Calculated properties

Formula	Symmetry	Case	Functional	Remark	Surface energy [J/m2]
BeB2CN4	Cm	(111) surface	r2SCAN+rVV10	may be polar	2.59
(100) SbOF surface	P21/c	-	r2SCAN+rVV10	-	0.22
ScMg3Al4B16 (scandium magnesium aluminum boride)	P6/mmm	(10-12) face	r2SCAN meta-GGA	-	2.30
(001) PtPdOs2Zr2Hf2Sb4 surface	C2	-	r2SCAN meta-GGA	may be polar	1.70